DFT results

Within HSE06//r2SCAN+rVV10, the removal of one surface atom as GeF2(g) on F adsorbed on clean Ge(100)-p(2×2) with tilted dimers, 15.6 atoms/nm² (1.28 nm² cell) (remark: not checked against measurements; a rebuilt layer, which a real surface needn't reach; an upper bound) is found to have a lowest-energy removal cost among the sites examined, any ligands taken off the surface of 1.18 eV. Within r2SCAN molecular dynamics, one impact of a neutral 25 eV He atom on clean W(100) (incident along the normal, on a line that passes 0.35 Å from W 1.5 Å below the top and 1.87 Å from W 3.1 Å below the top, slab at 0 K, at the moment of the greatest force on the projectile) (remark: one trajectory, not a mean) is found to have a force F exerted on the projectile of 89.9 eV/Å, a distance between the projectile and the nearest W atom of 1.03 Å, a projectile depth below the topmost host atom (negative if above) of 0.58 Å and a projectile kinetic energy of 3.19 eV. The band of the antisymmetric Hf-O stretch of O bonded to three Hf (mixed with the skeletal bend at Hf bonded to seven O; the 3rd highest in wavenumber of 3 such; one mode per cell) at the reacting site after the step O-H* + HfCl4 → O-HfCl3* + HCl on hydroxylated m-HfO₂(001) (7.6 μ-OH per nm²) (1.1 nm² cell) was studied in rev-vdW-DF2 (remark: not checked against measurements; the product may have lower forms; less sure, as it couples to atoms that were held), where its absolute IR intensity A per cell (E-field perpendicular to the surface) equals 0.7 km/mol. Within HSE06 (partly with r2SCAN force constants) + T-matrix and Boltzmann transport, a vacancy on Be's site in alpha-BeO (charge -2, no free-carrier scattering, 1e20 defects/cm³) (remark: the same calculation in r2SCAN missed its lab check on dopants that give free carriers; the defect's scattering is probably a little low; a lower structure may have been missed; this charge state may not be the stable one) is found to have an in-plane (⊥ c) lattice thermal conductivity at 300 K of 192 W/m-K and a κph(300 K) along c of 193 W/m-K. gaseous Si(CH3)3(N(CH3)2) (10 Pa in 100 Pa of N2) was studied in unimolecular rate theory on r2SCAN-D4//PBE0-D3(BJ) (remark: the same calculation in ωB97M-V missed its lab check on main-group rates; faster routes may be missing), where its log10 of an upper bound on the summed rates of all one-step unimolecular decomposition channels in s⁻¹ at 100 °C equals -24.1, its log10 of an upper bound on the summed rates of all one-step unimolecular decomposition channels in s⁻¹ at 200 °C equals -14.8, its log10 of an upper bound on the summed rates of all one-step unimolecular decomposition channels in s⁻¹ at 300 °C equals -8.8, its log10 of an upper bound on the summed rates of all one-step unimolecular decomposition channels in s⁻¹ at 400 °C equals -4.6 and its lower bound on the temperature at which the total one-step unimolecular decomposition rate reaches 0.01 s⁻¹ equals 480 °C. the anatase polymorph of TiO₂ with 1 O-site vacancy and substitution of 2 Ti by B per 8 formula units (lowest arrangement found, stress-free, space group P1, the ideal anatase cell's axes a ≤ b) was studied in LDA (remark: the same calculation in r2SCAN+rVV10 missed its lab check; the anatase cell is probably only metastable), where its polar soft-mode frequency ωSM along a equals 158 cm⁻¹, its frequency of the soft mode polarized along b equals 279 cm⁻¹, its ω_soft (E ∥ c) equals 449 cm⁻¹, its soft-mode fraction of the ionic dielectric constant along a equals 0.17, its relative contribution of the soft mode to the lattice dielectric constant along b equals 0.16 and its fraction of the c-axis ionic permittivity due to the soft mode equals 0.27. Within rev-vdW-DF2, the reaction SiCl* → Cl* + Si* on Si-terminated Mo₅Si₃(110) (remark: not checked against measurements) is found to have a surface reaction energy ΔE, each adsorbate in its own cell of -0.14 eV. Zn at the Σ9 (114)[11̄0] symmetric tilt grain boundary in bcc Mo (1.19 solute atoms per nm²) was studied in GGA-PBEsol (remark: the same calculation in r2SCAN missed its lab check), where its segregation energy at the most stable site, relative to the most stable site in bulk Mo (negative = bound) equals -0.66 eV.